Simulation summary

Task: estimate the DFT-r2SCAN result for O-adsorbed CuAl₂(110) (θ phase, Al-terminated, one adatom per supercell) (cut with its top layer 1.35 Å above the next (Al) layer, termination variant 1, 163 Å² surface cell).
Answer: mean Al-O nearest-neighbour distance for bonds between added atoms and the substrate 1.85 Å

Task: estimate the DFT-r2SCAN result for CsCl-type NiAl(110) with one adsorbed O atom per cell (93 Å² surface cell).
Answer: mean Al-O nearest-neighbour distance for bonds between added atoms and the substrate 1.80 Å and mean Ni-O nearest-neighbour distance for bonds between added atoms and the substrate 1.96 Å